First-principles data

compound  space group  system  functional  remark  result
TiVO4  I-4m2  +2% equibiaxial strain in (110)  PBEsol  -  volume 11.1 Å³/atom
MnAgAl2  P4/mmm  -  MACE-MPA-0 (machine-learned potential)  -  volume 14.7 Å³/atom
MoSSe  P-6m2  -  GFN1-xTB (tight binding)  doubtful: it relaxed to a cell whose proportions differ from the given one's by over 8%  volume 19.0 Å³/atom
CoNiSn4  P4/mmm  -  MACE-MPA-0 (machine-learned potential)  -  shear modulus (Hill average) 33.49 GPa; Young's modulus (Hill average) 88.16 GPa; elastic constant C11 124.1 GPa; elastic constant C12 73.01 GPa; elastic constant C13 44.92 GPa; elastic constant C33 145.8 GPa
CoO  I-4m2  applied [110]–[001] shear of +1.2%  PBEsol+U  -  net moment 0.00 μB/atom
KLiPbN2  P-4m2  -  PET-MAD-S 1.6 (machine-learned potential)  -  bulk modulus 49 GPa
ZrSi3Ge4  P3m1  -  PBE  -  density 4.091 g/cm³; mean distance to the nearest neighbour 2.451 Å; lattice constant a 3.987 Å; lattice constant c 13.74 Å; mean distance from the Zr site to its 4 nearest neighbours 2.660 Å
GeSc2TiO6  R3  +2% equibiaxial strain in (0001)  LDA  -  strain normal to the (0001) plane -2.549 %